Compound, Case, Functional, Remark, Result
SiO₂/Si₀.₇₅Ge₀.₂₅(001) system with the in-plane lattice parameter fixed to that of Si, mean line of the regular Si atoms inside the Si0.75Ge0.25 in a stack, HSE06 ΔSCF, one small model of the interface; the alloy is an ordered stand-in, "silicon 2p core-electron binding energy (ref. Si₀.₇₅Ge₀.₂₅ VBM, single-line experimental calibration) 99.41 eV"
HfO₂/SiO₂ bilayer on (001)-oriented Si₀.₇₅Ge₀.₂₅ epitaxially strained to the Si lattice, mean line of the regular Si atoms inside the Si0.75Ge0.25 in a stack, HSE06 ΔSCF, one small model of the interface; the alloy is an ordered stand-in, "silicon 2p core-electron binding energy (ref. Si₀.₇₅Ge₀.₂₅ VBM, single-line experimental calibration) 99.41 eV"
SiO₂ on (111) silicon, mean line of the regular Si atoms inside the amorphous SiO2 in a stack, PBEsol ΔSCF on HSE06 geometries, one small model of the interface; includes this model's interface dipole, "Si 2p CEBE (zero at EV of Si, scale calibrated to one measured line) 103.21 eV"
SiO₂/relaxed Si₀.₂₅Ge₀.₇₅(001), mean line of the regular Si atoms inside the amorphous SiO2 in a stack, HSE06 ΔSCF, one small model of the interface; the alloy is an ordered stand-in; includes this model's interface dipole, "silicon 2p core-electron binding energy (ref. Si₀.₂₅Ge₀.₇₅ VBM, single-line experimental calibration) 103.90 eV"
nitrided SiO₂ film on a 4H-SiC(112̄0) substrate, mean line of the regular Si atoms inside the amorphous SiO2 in a stack, HSE06 ΔSCF, one small model of the interface; includes this model's interface dipole, "Si 2p CEBE (zero at EV of 4H-SiC, scale calibrated to one measured line) 102.06 eV"
SiO₂/Si₀.₅Ge₀.₅(001) system with the in-plane lattice parameter fixed to that of Si, mean line of the regular Si atoms inside the Si0.5Ge0.5 in a stack, PBEsol ΔSCF on HSE06 geometries, one small model of the interface; the alloy is an ordered stand-in, "silicon 2p core-electron binding energy (ref. Si₀.₅Ge₀.₅ VBM, single-line experimental calibration) 100.07 eV"
HfO₂/nitrided SiO₂/Si(001), mean line of the regular Si atoms inside the amorphous SiO2 on the channel's lower face in a stack, HSE06 ΔSCF, one small model of the interface; includes this model's interface dipole, "Si 2p CEBE (zero at EV of Si, scale calibrated to one measured line) 102.89 eV"
Al₂O₃/SiO₂ (IL)/Si(001), mean line of the regular Si atoms inside the amorphous SiO2 on the channel's lower face in a stack, HSE06 ΔSCF, one small model of the interface; includes this model's interface dipole, "Si 2p CEBE (zero at EV of Si, scale calibrated to one measured line) 102.83 eV"
amorphous SiO2 between Ru(0001) electrodes with 1.1 more O per nm², Si atom (bonded to 4 O at 1.61 to 1.65 Å; 2.7 Å into the amorphous SiO2 from the electrode's outer plane) in a stack, r²SCAN ΔSCF, atoms' shifts narrowly missed their lab check; one small model of the interface; the oxide's binding energies are probably too high, "EB(Si 2p) relative to EF, calibrated to one measured peak 102.02 eV"
Si₄O₅N₂ on (001) silicon, mean line of the regular Si atoms inside the amorphous Si4O5N2 in a stack, r²SCAN ΔSCF on HSE06 geometries, one small model of the interface; includes this model's interface dipole, "Si 2p CEBE (zero at EV of Si, scale calibrated to one measured line) 103.06 eV"
a-La₂O₃ on a-SiO₂, mean line of the regular Si atoms inside the amorphous SiO2 in a stack, r²SCAN ΔSCF on HSE06 geometries, one small model of the interface, ECL(Si 2p) − E_VBM(a-La₂O₃) on a binding-energy scale calibrated to one measured line 102.28 eV
Al₂O₃ on (001) silicon, mean line of the regular Si atoms inside the Si in a stack, PBEsol ΔSCF on HSE06 geometries, one small model of the interface, "Si 2p CEBE (zero at EV of Si, scale calibrated to one measured line) 99.62 eV"
Mo(110)/a-SiO₂/Mo(110) (+1.8 O/nm²), Si atom (bonded to 2 O at 1.66 to 1.70 Å and 3 Mo at 2.63 to 2.80 Å; 3.3 Å from the defect's centre; 2.4 Å into the amorphous SiO2 from the electrode's outer plane) at Cl on O's site (2.0 Å into the amorphous SiO2 from the electrode's outer plane) in a stack, PBEsol ΔSCF on r²SCAN geometries, "atoms' shifts narrowly missed their lab check; one small model of the interface; the stack has a lower, rebuilt form; includes a wider rearrangement of the stack; atoms move off their sites; the oxide's binding energies are probably too high", "EB(Si 2p) relative to EF, calibrated to one measured peak 100.74 eV"
Si2N2O on Si(001), mean line of the regular Si atoms inside the amorphous Si2N2O in a stack, HSE06 ΔSCF, one small model of the interface; includes this model's interface dipole, "Si 2p CEBE (zero at EV of Si, scale calibrated to one measured line) 101.98 eV"
HfO₂/SiO₂ (both amorphous) between (001)-oriented TiN electrodes with O added at an areal density of 1.7 nm⁻², mean line of the regular Si atoms 3 to 5.5 Å from the metal in the amorphous SiO2 in a stack, PBEsol ΔSCF on r²SCAN geometries, one small model of the interface; the oxide's binding energies are probably too high, "EB(Si 2p) relative to EF, calibrated to one measured peak 103.13 eV"
ZrO₂/SiO₂ (IL)/Si(001), mean line of the regular Si atoms inside the amorphous SiO2 on the channel's lower face in a stack, PBEsol ΔSCF on HSE06 geometries, one small model of the interface; includes this model's interface dipole, "Si 2p CEBE (zero at EV of Si, scale calibrated to one measured line) 103.17 eV"